DFT results

Q: What does r2SCAN molecular dynamics give for one impact of a neutral 50 eV Ar atom on Si(100)-(2×1), with one F on each dimer atom (incident at 55° from the normal, on a line that passes 1.84 Å from F 1.5 Å above the top and 1.23 Å from F 1.5 Å above the top, slab at 0 K) (remark: not checked against measurements; one trajectory, not a mean)?
A: The kinetic energy of the reflected Ar is 0.74 eV, the share of its energy that the reflected Ar keeps is 1.5 %, the kinetic energy of the F ejected from the front is 3.81 eV, the exit angle of the F ejected from the front (from the normal) is 59 degrees, the exit angle of the reflected Ar (from the normal) is 24 degrees and the scattering angle of the reflected Ar (from its incident direction) is 102 degrees.

Task: estimate the r2SCAN molecular dynamics result for one impact of a neutral 15 eV Ar atom on 1L-WS2 (normal incidence, impact parameter 0.49 Å to a topmost S and 1.42 Å to W at 1.6 Å below the top, T = 0 K) (remark: not checked against measurements; one trajectory, not a mean).
Answer: kinetic energy of the reflected Ar 5.87 eV, share of its energy that the reflected Ar keeps 39.2 %, exit angle of the reflected Ar (from the normal) 23 degrees and scattering angle of the reflected Ar (from its incident direction) 157 degrees

Q: What does r2SCAN molecular dynamics give for one impact of a neutral 25 eV Ar atom on hydroxylated monoclinic HfO2(-111), with 2.3 terminal OH, 2.3 bridging OH and 2.3 H2O per nm² (incident along the normal, aimed at a point 0.1 Å from the highest Hf atom, on a line that passes 1.78 Å from O 1.0 Å below the top and 0.10 Å from Hf 2.1 Å below the top, slab at 0 K) (remark: not checked against measurements; the total energy wasn't well conserved; one trajectory, not a mean)?
A: The kinetic energy of the reflected Ar is 10.85 eV and the share of its energy that the reflected Ar keeps is 43.4 %.